α-cristobalite SiO2(101) with a single-silanol density of 4.9 nm⁻², band of the O-H stretch of weakly hydrogen-bonded OH bonded to Si (one mode per cell) at the reacting site before the step O-H* + Hf(NEtMe)4 → O-Hf(NEtMe)3* + HNEtMe, supercell cross-section 1.6 nm² | r2SCAN+rVV10 (remark: not checked against measurements) | integrated IR absorption intensity per cell, polarised along the surface normal 18 km/mol
clean Si(001)-(2×1) surface, band of the wag of SiH2 bonded to Cl and Si (one mode per cell) at the reacting site after the step SiH3Cl(g) → SiH2Cl* + H* (at the two atoms of one dimer (bare Si and bare Si)), supercell cross-section 2.4 nm² | r2SCAN+rVV10 (remark: not checked against measurements; this method's intensities are noisy on Si and Ge, and weak ones by twofold or more; the product may have lower forms) | integrated IR absorption intensity per cell, polarised along the surface normal 52 km/mol
β-Si3N4(0001) with 6.0 NH2 and 6.0 NH per nm², band of the twist of NH2 bonded to two Si (mixed with the Mo-N stretch of N bonded to Mo and Si; Si-N stretch of N bonded to Mo and Si; the lower in wavenumber of 2 such; one mode per cell) at the reacting site after the step N-H* + MoF6 → N-MoF5* + HF, 1.5 nm² cell | DFT (PBEsol) (remark: not checked against measurements; the product may have lower forms) | integrated IR absorption intensity per cell, polarised along the surface normal 210 km/mol